Crystal	Case	Theory	Remark	Formation energy at the metal gate Fermi level, chemical potential from O2 molecules [eV]
extra O atom at an interstitial site in a stack of monoclinic HfO2(001) between TiN(111) electrodes	distance to the outermost electrode plane 1.3 Å, interface 2, sheet density 6.3×10¹³ cm⁻²	HSE06	one site in one model; not checked against measurements	-5.34